[EAM (force field)] cubic NiCu₂(110) slab (Fm-3m, no. 225), d_slab = 7.5 Å: E_surf = 1.91 J/m^2
[PBE] MnP-type vanadium monoarsenide(001) slab, d_slab = 9.4 Å: work function Φ = 4.62 eV
[HSE06] Bi3SbTe6, sheet: valence band maximum below the vacuum level = 5.58 eV
[LAK] rhombohedral ordered In₀.₂Al₀.₈P₀.₆As₀.₄(11-20) slab (R3m, no. 160), d_slab = 8.0 Å (remark: doubtful: it includes the strain energy of another functional's geometry): E_surf = 0.87 J/m^2
[LDA] trigonal CaPbMg₄S₆O₂₄ (P-3, no. 147) (remark: doubtful: it includes the strain energy of another functional's geometry): ΔH_mix relative to CaMg₂S₃O₁₂ (P63/m) and PbMg₂S₃O₁₂ (P63/m) = -2.533 meV per atom
[PET-MAD-S 1.6 (machine-learned potential)] rhombohedral InGaNAs (R3m, no. 160) (remark: without LO-TO splitting): ω_max(Γ) = 509 cm^-1
[WC] tetragonal indium(II) telluride (InTe) (I4/mcm, no. 140), (101) slab, d_slab = 5.4 Å (remark: doubtful: it includes the strain energy of another functional's geometry): E_surf = 0.28 J/m^2
[PBE] trigonal GeSi₅ (P3m1, no. 156): V/N = 21.0 A^3/atom
[PBE] tetragonal HfWSn₂Si₄O₁₆ (P-4m2, no. 115): calculated E_gap = 0.00 eV
[PBEsol] orthorhombic Sc₂InN₃(001) slab (Immm, no. 71), d_slab = 19.2 Å: E_surf = 2.75 J/m^2
[r2SCAN] monoclinic TaW₂Mo₂(100) slab (C2/m, no. 12), d_slab = 12.9 Å: average nearest-neighbour interatomic distance = 2.660 Å, slab thickness between the outermost nuclei = 11.40 Å, smallest interatomic separation = 2.599 Å
[rigid-ion Morse (force field)] Li2ZnGeO4 (C2/m), (010) surface, 7.3 Å film: E_surf = 1.79 J/m^2
[SevenNet-l3i5 (machine-learned potential)] B6As2PSb3 (P31m): G_Hill = 68.35 GPa, modulus of elasticity (Hill average) = 174.1 GPa, Γ-point frequency of the computational cell's topmost phonon branch = 774.7 cm^-1, ΔH_mix relative to B₂PSb (P3m1) and B₂AsSb (P3m1) = -6.174 meV per atom, ν_VRH = 0.274, Vickers hardness (empirical model) = 10.32 GPa
[PBE+D3(BJ)] tetragonal nickel monoselenide (NiSe) (P4/nmm, no. 129), freestanding sheet, 3-layer: energy of cleavage = 0.89 J/m^2
[rev-vdW-DF2] TiNbSi4 (F222), (110) surface, 6.3 Å film (remark: doubtful: it includes the strain energy of another functional's geometry): E_surf = 2.60 J/m^2
[PBE+D3(BJ)] WMoSe4 (Cc), sheet, 1 layer: formation energy = -0.51 eV/atom
[PBE] trigonal ordered Cs₀.₅Rb₀.₅Cl(10-10) slab (P-3m1, no. 164), d_slab = 16.0 Å: EA = 1.71 eV
[PBEsol] Si7C (P-4m2): lattice parameter along the a axis = 3.643 Å, unit-cell edge length c = 10.41 Å
[PBE] γ-TiCu(100) slab (P4/nmm, no. 129), d_slab = 4.6 Å: total density of states (TDOS) at EF = 0.909 states/eV per atom
[PBEsol] cubic diamond (carbon), (110) slab, H-terminated 6.3 Å slab: EA = 1.01 eV
[PBEsol] monoclinic YScTaNbO₈ (P2, no. 3): isotropic aggregate VS = 2.474 km/s, Debye temperature from elastic constants = 361.8 K
[PBE] orthorhombic Hg₂ZnTe₃(010) slab (Imm2, no. 44), d_slab = 6.9 Å: E_surf = 0.14 J/m^2
[PET-OMAD-S (machine-learned potential)] ScNbC2 (R-3m): K0 = 214 GPa
[PBEsol] rhombohedral ordered Si₀.₅Ge₀.₂₅Sn₀.₂₅(11-20) slab (R3m, no. 160), H-terminated 6.1 Å slab: surface energy γ relative to the bulk crystal and gas-phase H₂ = 0.180 J/m^2
[PBEsol+D3] Al2SeS (R3m), sheet, 3 layers (remark: doubtful): EA = 4.17 eV
[HSE06@PBE] monoclinic SnPtS₂Se₂ (P2/m, no. 10), freestanding sheet, layer count 1: EA = 4.53 eV
[PBEsol] orthorhombic NbWTi₂O₈(001) slab (Immm, no. 71), d_slab = 3.4 Å: density of states N(E) averaged over approximately EF ± 0.2 eV = 0.623 states/eV per atom
[PET-OMat-S (machine-learned potential)] orthorhombic YHfC₄ (Pmmm, no. 47): formation energy = 0.25 eV/atom
[PBEsol] triclinic ordered Al₀.₇₅Ga₀.₂₅Te₀.₂₅Se₀.₂₅S₀.₅ (P1, no. 1): formation energy = -0.56 eV/atom
[r2SCAN] hexagonal ordered KCd₀.₅Zn₀.₅Bi(11-20) slab (P-6m2, no. 187), d_slab = 9.6 Å: valence band maximum below the vacuum level = 3.94 eV
[PET-OMat-S (machine-learned potential)] trigonal titanium disulphide (TiS₂) (P-3m1, no. 164), P substituting for S, 1-in-18 replacement (remark: doubtful: it includes the strain energy of another functional's geometry): ΔE_sub = 2.02 eV
[r2SCAN] Li7Sn2 (Cmmm), (110) surface, 11.9 Å film (remark: doubtful): density of states N(E) averaged over approximately EF ± 0.2 eV = 0.323 states/eV per atom